Simulation summary

crystal  symmetry  functional  result
La2ScBi3Te2  I4/mmm  phonons alone in PBEsol, at 300 K  electron MFP at room temperature 16.9 nm
CsNbMoO6  Imma  DFT (r2SCAN)  ε_∞ (r2SCAN) 5.78
LaPd5  P6/mmm  DFT (PBEsol)  resistivity ρ at 300 K 38.9 micro-ohm cm
hexagonal MgCsCl3  -  r²SCAN, of the electrons alone, at long wavelengths  n 1.615; Δn 0.012